1. Ti4Ni2P3 (Amm2), (010) surface, 21.4 Å film: DFT (PBEsol) DOS near EF (about ±0.2 eV) 0.598 states/eV per atom
2. Ga2B3N5 (Cm), neutral Ga vacancy (site 2 of 2), 30-atom cell: mBJ cell spin magnetic moment 3 μ_B, largest atomic spin magnetic moment 0.589 μ_B
3. IrRhNi2 (No. 119): HSE06 hybrid DFT calculated bandgap 0.00 eV
4. Ca2PtAu(010) slab (No. 11), 8.8 Å film: DFT (PBEsol) work function φ 3.14 eV
5. SrCuBiSe3 (No. 11): DFT (PBEsol) Hill shear modulus 23.39 GPa, Hill Young's modulus EH 59.98 GPa, Poisson's ratio νH in the Hill approximation 0.282, vL (polycrystal) 3.459 km/s, polycrystalline transverse sound velocity 1.905 km/s
6. HfTiN2 (P-3m1), (10-10) surface, 3.6 Å film: DFT-LDA DOS near EF (about ±0.2 eV) 0.513 states/eV per atom
7. PbCd3S4 (No. 6), neutral vacant cadmium site (Va_Cd) (site 1 of 3), 32-atom cell: r2SCAN meta-GGA cell spin magnetic moment 2 μ_B, largest atomic spin magnetic moment 0.494 μ_B
8. LaAuSi (No. 186), neutral vacant lanthanum site (Va_La), 24-atom cell: optB88-vdW DOS near EF (about ±0.4 eV) 0.641 states/eV per atom
9. Ti2RhNiSb2 (No. 160), neutral vacant nickel site (Va_Ni), 24-atom cell: PBEsol+DMFT largest persistent d-electron local moment in the paramagnet 0.231 μ_B, maximum equal-time d-shell moment 1.639 μ_B
10. CdZn4Te5 (I-4), (100) surface, 9.7 Å film: DFT (PBEsol) VBM depth below vacuum 5.25 eV
11. Ti3Mn5 (Im-3m): MACE-MPA-0 (machine-learned potential) bulk elastic modulus 167 GPa
12. MnPd12Sb3 (No. 123), neutral vacant antimony site (Va_Sb) (site 2 of 2), 32-atom cell: DFT (PBEsol) average nearest-neighbor outward relaxation at the defect site -0.034 Å, largest displacement magnitude among host-lattice atoms 0.135 Å
13. Ca6Ir6AlGa2 (No. 71): HSE06 hybrid DFT (remark: doubtful: it includes the strain energy of another functional's geometry) formation energy per atom -0.63 eV per atom
14. IrAsTe(001) slab (No. 14), 12.4 Å film: DFT (PBEsol) surface energy 1.05 J/m²
15. LiZrMn2Se6 (No. 164): rVV10 DOS near EF (about ±0.4 eV) 0.503 states/eV per atom, electron spin polarization in an energy window around EF 21.98 %, largest atomic spin magnetic moment 3.455 μ_B
16. Ag2HPO4 (No. 151), lithium-for-silver substitution (Li_Ag) (5-fold site), 1 in 6: HSE06 hybrid DFT calculated widest DOS gap near the Fermi level EF 3.081 eV, calculated E_LUMO − E_HOMO 3.081 eV
17. TaRu5Si4 (P4/mmm): DFT (PBEsol) mean atomic volume 12.9 Å3/atom
18. In2SnGeTe4 (No. 10), neutral vacant germanium site (Va_Ge), 32-atom cell: r2SCAN meta-GGA average nearest-neighbor outward relaxation at the defect site 0.105 Å, largest displacement magnitude among host-lattice atoms 0.156 Å
19. Pd3Al(101) slab (No. 140), 4.4 Å film: HSE06 hybrid DFT DOS near EF (about ±0.2 eV) 0.315 states/eV per atom
20. YScRhPt (No. 99): PET-OMAD-S (machine-learned potential) mean atomic volume 18.3 Å3/atom
21. RhPt2Ge4 (C2/m), (010) surface, 6.7 Å film: WC work function φ 4.40 eV
22. Pt2Ge (No. 157), nickel-for-platinum substitution (Ni_Pt) (11-fold site), 1 in 18: BLYP DOS near EF (about ±0.4 eV) 0.243 states/eV per atom
23. Sr2CoPtO6(100) slab (No. 87), 10.5 Å film: HSE06 hybrid DFT (remark: doubtful) EA 4.97 eV
24. Cd4HgSeTe4 (No. 1), gallium-for-cadmium substitution (Ga_Cd) (site 4 of 4), 1 in 12: DFT (PBEsol) calculated E_LUMO − E_HOMO 0.000 eV
25. KICl2(11-20) slab (No. 194), 5.0 Å film: r2SCAN meta-GGA EA 3.65 eV
26. ZnWN2 (P63/mmc), (11-20) surface, 5.8 Å film: PET-OMat-S (machine-learned potential) surface energy 1.98 J/m²
27. RhAuGa3 (C2/m): DFT (PBEsol) bulk elastic modulus 113 GPa
28. Pd8AgZn2 (Immm), (010) surface, 10.3 Å film: TASK DOS near EF (about ±0.2 eV) 0.917 states/eV per atom
29. LaY5Sb6 (C2/m), (010) surface, 6.5 Å film: DFT-LDA DOS near EF (about ±0.2 eV) 0.632 states/eV per atom
30. famatinite Cu3SbS4 (No. 121): GAM DOS near EF (about ±0.4 eV) 0.262 states/eV per atom
31. BaGdO3 (No. 167), neutral vacant gadolinium site (Va_Gd), 30-atom cell, from the pure elements: MACE-MPA-0 (machine-learned potential) formation energy 12.87 eV
32. BaSrPtSi(11-20) slab (No. 160), 10.7 Å film: N12 work function φ 2.29 eV